Computed values

Calculations on HgIrF6 [R-3, rhombohedral] with DFT (r2SCAN) yield a ρ of 7.363 g/cm^3, a mean NN distance of 1.987 Å, a lattice parameter a of 5.163 Å, a lattice parameter c of 14.85 Å and an avg. NN distance at the Ir site (6 neighbors) of 1.939 Å.
With hybrid DFT (HSE06), we obtain for Zn7Cu [Fmmm, orthorhombic] (under biaxial strain of -4.5% in the (010) plane, other dimensions fixed) a strain energy of 37.26 meV/atom and an average in-plane stress (σxx + σyy)/2 (tensile > 0) of -9.543 GPa.
Calculations on CaCoSb2 [P4/nmm, tetragonal] (under 8 GPa) with PBEsol+DMFT yield a largest paramagnetic-state d-shell local moment at long times of 0.369 μB, a maximum short-time (τ = 0) d-shell moment of 1.382 μB and an effective mass enhancement of 1.590.
With HISS, we obtain for C6H10S2 [P21/c] (+1.5% biaxial strain in the (001) plane, other dimensions held) a calculated VBM–CBM gap of 5.4 eV.
Calculations on Mo3Rh4Co [Cmm2, orthorhombic] with PET-OMat-S (machine-learned potential) yield a mean atomic volume of 14 Å3/atom.
As measured, HgO (Pnma) has a band gap of 2.15 eV (300 K). With DFT (PBEsol), we obtain for rock-salt mercuric oxide (I4/mmm symmetry prior to optimization) a calculated VBM–CBM gap of 0.0 eV.
Calculations on NaBe4As3 [P4/mmm, tetragonal] with PBE0-1/3 yield a calculated VBM–CBM gap of 1.9 eV.
Calculations on BaCdAsF [P4/nmm, tetragonal] (under uniaxial strain of -0.75% in the [001] direction) with DFT (LDA) yield a mean atomic volume of 22 Å3/atom.
Calculations on UCuP2 [I4/mmm, tetragonal] (+3% equibiaxial strain in (001)) with PET-OMat-S (machine-learned potential) yield a mean atomic volume of 17 Å3/atom.
Calculations on half-Heusler TaIrGe with PET-MAD-S 1.6 (machine-learned potential) yield a mean atomic volume of 18 Å3/atom.
Calculations on CeNi3B2 [P6/mmm, hexagonal] with DFT (PBEsol) yield a ΔEf of -0.4 eV/atom.
Calculations on Ge2Ga2Te5 [P-3m1] (+0.5% biaxial strain in the (0001) plane) with optB88-vdW yield an electronic DOS in a window of about ±0.2 eV centered on the Fermi energy of 0.340 states/eV per atom.
Calculations on Cd4AtI7 [Cm, monoclinic] with DFT (LDA) (remark: doubtful) yield a reciprocal of the direction-averaged inverse hole effective mass of 0.703 m_e.
Calculations on AuNiIn2 [P3m1, trigonal] with DFT (PBEsol) yield a ΔEf of 0.1 eV/atom.
Calculations on Ti2PdRh5 [I4/mmm, tetragonal] with DFT (PBEsol) yield an electronic DOS in a window of about ±0.2 eV centered on the Fermi energy of 0.790 states/eV per atom.
Calculations on Sr8Ir4CoPd3 [R3m, rhombohedral] with DFT (r2SCAN) yield a magnetic moment of 0.1 μB/atom.